Calculated properties

1. (110) BaSrBiCl surface [P4/mmm], 9.9 Å thick: DFT-PBEsol average nearest-neighbor distance 3.223 Å, slab thickness between the outermost nuclei 6.942 Å, shortest interatomic distance d_min 3.115 Å
2. MnSSe [P2/m], two-dimensional structure, 2 monolayers: rev-vdW-DF2 average nearest-neighbor distance 2.360 Å, thickness between the outermost atoms 8.915 Å, mean interlayer d-spacing 5.863 Å
3. BiSb [R3m], (11-20) surface, 11.0 Å film: DFT (LDA) average nearest-neighbor distance 2.900 Å, slab thickness between the outermost nuclei 8.569 Å, shortest interatomic distance d_min 2.811 Å
4. (010) CoNiGeSi surface [P2_1/m], 8.1 Å thick: DFT-PBEsol average nearest-neighbor distance 2.245 Å, slab thickness between the outermost nuclei 6.563 Å, shortest interatomic distance d_min 2.193 Å
5. TiMoN [I41md], (110) surface, 4.4 Å film: DFT-PBEsol average nearest-neighbor distance 1.949 Å, slab thickness between the outermost nuclei 2.961 Å, shortest interatomic distance d_min 1.875 Å
6. 3R-WS2 [R3m], sheet, 2 layers: r²SCAN+D3(BJ) average nearest-neighbor distance 2.405 Å, thickness between the outermost atoms 9.347 Å, mean interlayer d-spacing 6.225 Å
7. ZnWO4 [C2/c], sheet, 2 layers: PBE+D3(BJ) average nearest-neighbor distance 1.855 Å, thickness between the outermost atoms 10.92 Å, mean interlayer d-spacing 6.457 Å
8. (001) NbPdSi surface [Pnma], 3.7 Å thick: DFT-PBE average nearest-neighbor distance 2.476 Å, slab thickness between the outermost nuclei 2.124 Å, shortest interatomic distance d_min 2.414 Å
9. (100) Ga2AlSbAs2 surface [Imm2], 4.1 Å thick: DFT-PBEsol average nearest-neighbor distance 2.450 Å, slab thickness between the outermost nuclei 3.618 Å, shortest interatomic distance d_min 2.403 Å
10. (001) ScInN2 surface [I4_1/amd], 6.8 Å thick: DFT-PBEsol average nearest-neighbor distance 2.201 Å, slab thickness between the outermost nuclei 4.605 Å, shortest interatomic distance d_min 2.103 Å
11. (10-10) Al5GaN6 surface [P31m], 14.1 Å thick: DFT-PBEsol average nearest-neighbor distance 1.865 Å, slab thickness between the outermost nuclei 12.61 Å, shortest interatomic distance d_min 1.789 Å
12. (010) PtNiSi2 surface [Pmc2_1], 5.9 Å thick: DFT-PBE average nearest-neighbor distance 2.323 Å, slab thickness between the outermost nuclei 4.593 Å, shortest interatomic distance d_min 2.296 Å
13. (010) KCdCl3 surface [Pnma], 4.1 Å thick: DFT-PBE average nearest-neighbor distance 2.598 Å, slab thickness between the outermost nuclei 3.438 Å, shortest interatomic distance d_min 2.451 Å
14. NbIrSi [Pnma], (001) surface, 14.5 Å film: DFT-r2SCAN average nearest-neighbor distance 2.484 Å, slab thickness between the outermost nuclei 13.07 Å, shortest interatomic distance d_min 2.359 Å
15. rock-salt SnSe [Fm-3m], (001) surface, 12.0 Å film: DFT-r2SCAN average nearest-neighbor distance 2.714 Å, slab thickness between the outermost nuclei 9.146 Å, shortest interatomic distance d_min 2.712 Å
16. wurtzite CdS [P63mc], (11-20) surface, 6.3 Å film: DFT-PBE average nearest-neighbor distance 2.506 Å, slab thickness between the outermost nuclei 4.447 Å, shortest interatomic distance d_min 2.473 Å
17. (11-20) NiAl2 surface [P-3m1], 11.1 Å thick: DFT-PBEsol average nearest-neighbor distance 2.400 Å, slab thickness between the outermost nuclei 9.809 Å, shortest interatomic distance d_min 2.317 Å
18. S [Pm-3m], (11-20) surface, 12.5 Å film: DFT-PBEsol average nearest-neighbor distance 2.457 Å, slab thickness between the outermost nuclei 10.46 Å, shortest interatomic distance d_min 2.424 Å
19. (11-20) GeSb2Se4 surface [R-3m], 7.7 Å thick: DFT-PBEsol average nearest-neighbor distance 2.512 Å, slab thickness between the outermost nuclei 8.327 Å, shortest interatomic distance d_min 2.412 Å
20. (100) HfZrO4 surface [Cmmm], 10.2 Å thick: DFT-PBEsol average nearest-neighbor distance 2.018 Å, slab thickness between the outermost nuclei 9.427 Å, shortest interatomic distance d_min 1.964 Å
21. (100) GeSiO4 surface [P-42_1m], 4.3 Å thick: DFT-PBEsol average nearest-neighbor distance 1.741 Å, slab thickness between the outermost nuclei 4.019 Å, shortest interatomic distance d_min 1.703 Å
22. (11-20) Hg4ZnSeTe4 surface [R3m], 6.7 Å thick: DFT-PBEsol average nearest-neighbor distance 2.672 Å, slab thickness between the outermost nuclei 5.050 Å, shortest interatomic distance d_min 2.576 Å
23. demicheleite-(I) (BiSI) [Pnma], (010) surface, 4.2 Å film: DFT-PBEsol average nearest-neighbor distance 2.729 Å, slab thickness between the outermost nuclei 3.297 Å, shortest interatomic distance d_min 2.523 Å
24. (001) Fe2Co3 surface [I4/mmm], 7.1 Å thick: DFT-PBE average nearest-neighbor distance 2.398 Å, slab thickness between the outermost nuclei 5.465 Å, shortest interatomic distance d_min 2.379 Å